Computed values

When the (100) surface of Li2AuNiO4 in I-4m2 (6.5 Å film) is calculated with PBE, the mean nearest-neighbor separation is 1.986 Å, the extent of the slab's atomic coordinates along the surface normal is 4.647 Å and the shortest interatomic distance is 1.853 Å.

We ran PBE on hexagonal BaNa9(11-20) surface in P-6m2, No. 187 (5.8 Å film) and found that its mean nearest-neighbor separation is 3.695 Å, its extent of the slab's atomic coordinates along the surface normal is 5.137 Å and its shortest interatomic distance is 3.631 Å.

When full-Heusler Ni2MnSn(110) surface (6.3 Å film) is calculated with PBEsol, the mean nearest-neighbor separation is 2.514 Å, the extent of the slab's atomic coordinates along the surface normal is 4.631 Å and the shortest interatomic distance is 2.453 Å.

We ran PBEsol on the (110) surface of GeSiO4 in I41md (4.3 Å film) and found that its mean nearest-neighbor separation is 1.742 Å, its extent of the slab's atomic coordinates along the surface normal is 4.013 Å and its shortest interatomic distance is 1.705 Å.

When the (11-20) surface of AlCu in R-3m (4.1 Å film) is calculated with PBEsol, the mean nearest-neighbor separation is 2.548 Å, the extent of the slab's atomic coordinates along the surface normal is 2.874 Å and the shortest interatomic distance is 2.499 Å.

We ran PBEsol on trigonal alumina(0001) surface in P3_121, No. 152 (5.5 Å film) and found that its mean nearest-neighbor separation is 1.697 Å, its extent of the slab's atomic coordinates along the surface normal is 3.929 Å and its shortest interatomic distance is 1.670 Å.

When B20 rhodium germanide(001) surface in P2_13, No. 198 (9.7 Å film) is calculated with PBEsol, the mean nearest-neighbor separation is 2.481 Å, the extent of the slab's atomic coordinates along the surface normal is 7.942 Å and the shortest interatomic distance is 2.451 Å.

When the (11-20) surface of InGaAsSb in R3m (8.5 Å film) is calculated with LDA, the mean nearest-neighbor separation is 2.538 Å, the extent of the slab's atomic coordinates along the surface normal is 7.576 Å and the shortest interatomic distance is 2.438 Å.

We ran PBEsol on tetragonal lanthanum copper oxytelluride(100) surface in P4/nmm, No. 129 (4.1 Å film) and found that its mean nearest-neighbor separation is 2.360 Å, its extent of the slab's atomic coordinates along the surface normal is 3.354 Å and its shortest interatomic distance is 2.242 Å.

When rhombohedral ordered Mg0.25Zn0.75O(11-20) surface in R3m, No. 160 (4.8 Å film) is calculated with PBEsol, the mean nearest-neighbor separation is 1.888 Å, the extent of the slab's atomic coordinates along the surface normal is 3.269 Å and the shortest interatomic distance is 1.843 Å.

When monoclinic ordered Hf0.5Ti0.5Si(010) surface in P2_1/m, No. 11 (7.4 Å film) is calculated with PBE, the mean nearest-neighbor separation is 2.502 Å, the extent of the slab's atomic coordinates along the surface normal is 5.768 Å and the shortest interatomic distance is 2.380 Å.

We ran PBEsol on rhombohedral InScZnO4(11-20) surface in R3m, No. 160 (8.5 Å film) and found that its mean nearest-neighbor separation is 1.985 Å, its extent of the slab's atomic coordinates along the surface normal is 6.964 Å and its shortest interatomic distance is 1.877 Å.

When rhombohedral InBNP(11-20) surface in R3m, No. 160 (8.5 Å film) is calculated with PBE, the mean nearest-neighbor separation is 1.774 Å, the extent of the slab's atomic coordinates along the surface normal is 6.893 Å and the shortest interatomic distance is 1.402 Å.

We ran PBEsol on a thin (001)-oriented layer of Sc2SnO5 (about 10 Å thick (on the ordered crystal's own axes), with Se for the outermost O) and found that its mean nearest-neighbor separation is 2.110 Å, its vertical height h between the lowest and highest atoms is 12.31 Å and its distance from a substituted site to the nearest host atom in the film is 2.630 Å.

When orthorhombic ordered Hf0.75Ti0.25O2(001) surface in Immm, No. 71 (10.1 Å film) is calculated with PBEsol, the mean nearest-neighbor separation is 1.971 Å, the extent of the slab's atomic coordinates along the surface normal is 9.264 Å and the shortest interatomic distance is 1.787 Å.

When cubic TaW(110) surface in Pm-3m, No. 221 (6.9 Å film) is calculated with PBE, the mean nearest-neighbor separation is 2.776 Å, the extent of the slab's atomic coordinates along the surface normal is 4.533 Å and the shortest interatomic distance is 2.766 Å.

We ran PBEsol on tetragonal TiAu2(110) surface in I4/mmm, No. 139 (12.1 Å film) and found that its mean nearest-neighbor separation is 2.752 Å, its extent of the slab's atomic coordinates along the surface normal is 9.652 Å and its shortest interatomic distance is 2.731 Å.

We ran PBEsol on trigonal GaAl2PAs2(11-20) surface in P3m1, No. 156 (7.9 Å film) and found that its mean nearest-neighbor separation is 2.387 Å, its extent of the slab's atomic coordinates along the surface normal is 6.561 Å and its shortest interatomic distance is 2.321 Å.

When hexagonal AuAg(11-20) surface in P-6m2, No. 187 (4.4 Å film) is calculated with PBE, the mean nearest-neighbor separation is 2.848 Å, the extent of the slab's atomic coordinates along the surface normal is 2.857 Å and the shortest interatomic distance is 2.814 Å.

We ran r²SCAN on zinc selenide(110) surface (8.0 Å film) and found that its mean nearest-neighbor separation is 2.400 Å, its extent of the slab's atomic coordinates along the surface normal is 6.377 Å and its shortest interatomic distance is 2.388 Å.

When the (001) surface of TiRuSi in Pnma (14.5 Å film) is calculated with PBE, the mean nearest-neighbor separation is 2.467 Å, the extent of the slab's atomic coordinates along the surface normal is 13.06 Å and the shortest interatomic distance is 2.335 Å.

When orthorhombic PtNiGeSi(100) surface in Pmn2_1, No. 31 (7.1 Å film) is calculated with PBE, the mean nearest-neighbor separation is 2.347 Å, the extent of the slab's atomic coordinates along the surface normal is 5.696 Å and the shortest interatomic distance is 2.239 Å.

When B32 sodium thallide(001) surface (13.4 Å film) is calculated with PBE, the mean nearest-neighbor separation is 3.342 Å, the extent of the slab's atomic coordinates along the surface normal is 12.06 Å and the shortest interatomic distance is 3.309 Å.

We ran PBEsol on costibite cobalt antimony sulfide(100) surface (5.4 Å film) and found that its mean nearest-neighbor separation is 2.197 Å, its extent of the slab's atomic coordinates along the surface normal is 3.505 Å and its shortest interatomic distance is 2.059 Å.